Computed values

H-passivated InN(0001), reaction H(g) + H* → H2(g) (abstraction by a radical) at a surface In atom, θ_H = 0.75 ML, cell area 1.30 nm² by r2SCAN+rVV10 (remark: this method missed its lab check on barriers; no saddle was found) => forward barrier from the beginning of the reaction path 0.00 eV, overall activation energy, largest rise from any state to a later one, with desorption included 0.16 eV
α-cristobalite SiO2(101) with a single-silanol density of 4.9 nm⁻², reaction O-H* + TiBr4 → O-TiBr3* + HBr (first ligand exchange), lateral cell size 1.63 nm² by r2SCAN+rVV10 (remark: this method missed its lab check on barriers) => intrinsic activation energy (adsorbed state to transition state) 0.66 eV, barrier height measured from the separated reactants -0.03 eV, ΔE‡_rev (adsorbed products → TS) 0.63 eV, overall activation energy (maximum energy increase from any state to any later state, including desorption) 0.66 eV